Crystal & System & Theory & Remark & Result \\
\hline
antipolar orthorhombic (Pbca) ZrO2 with La on 6.25% of the cation sites, compensating vacancies on 1.56% of the O sites and uncompensated vacancies on 3.12% of the O sites & stress-free, one quasi-random Zr30La2O61 cell & HSE06 on r2SCAN+rVV10 geometries & not checked against measurements & computed Eg (counting any defect levels) 1.1 eV \\
polar orthorhombic (Pca21) Hf0.5Zr0.5O2 with Tm on 6.25% of the cation sites and compensating vacancies on 1.56% of the O sites & stress-free, one quasi-random Hf15Zr15Tm2O63 cell, uniform polarization reversal through the tetragonal structure & HSE06 on r2SCAN+rVV10 geometries & 4f levels left out & computed Eg (at the transition state) 5.3 eV \\
wz-GaN:Mg,Ti with 16.7% Mg and 16.7% Ti as percentages of all cation sites & (0001) film at -2% biaxial strain, one quasi-random Ga32Mg8Ti8N48 cell, uniform polarization reversal through the layered hexagonal structure & HSE06 on r2SCAN+rVV10 geometries & - & computed Eg (at the transition state) 2.4 eV \\
ZrO2:(Y,Mo) in the polar Pca2₁ phase, on 6.25% and 3.12% of cation sites respectively & stress-free, one quasi-random Zr29Y2MoO64 cell & PBEsol & not checked against measurements & computed Eg (counting any defect levels) 1.9 eV \\
wurtzite AlN with Si on 2.08% of the cation sites and C on 2.08% of the anion sites & stress-free, one quasi-random Al47SiCN47 cell, uniform polarization reversal through the layered hexagonal structure & HSE06 on r2SCAN+rVV10 geometries & - & computed Eg (at the transition state) 4.6 eV \\
antipolar o-Hf0.5Zr0.5O2 (Pbca) with Ce substituted at 12.5% of the cation sites & clamped to the polar phase's (001) plane at -2% biaxial strain, in its own lowest orientation, one quasi-random Hf14Zr14Ce4O64 cell & r2SCAN & not checked against measurements & computed Eg (counting any defect levels) 2.4 eV \\
wurtzite Zn0.67Mg0.33O doped with La (12.5% of cation sites), charge-compensated by cation vacancies (6.25% of cation sites) & stress-free, one quasi-random Zn23Mg16La6O48 cell & HSE06 on r2SCAN+rVV10 geometries & this method missed its lab check & computed Eg (counting any defect levels) 3.2 eV \\
monoclinic (P21/c) Hf0.5Zr0.5O2 with Al on 12.5% of the cation sites and Mo on 6.25% of the cation sites & stress-free, one quasi-random Hf13Zr13Al4Mo2O64 cell & PBEsol & not checked against measurements & computed Eg (counting any defect levels) 1.9 eV \\